1. β-Si3N4(0001) surface with 6.0 NH2 groups and 6.0 NH groups per nm², etch step (*N)2(*NH)SiBr + H2O(g) → (*N)2SiBr(OH)···*NH2 (H2O adding across the Si-N back bond (to *NH)), supercell cross-section 1.50 nm²: r²SCAN+rVV10 (remark: charges from the smooth valence density) Bader charge of the reacting Si atom at the transition state 2.97 e, Bader charge of the reacting N atom at the transition state -1.94 e, Bader charge of the reacting O atom at the transition state -1.37 e, Bader charge of the reacting H atom at the transition state 0.58 e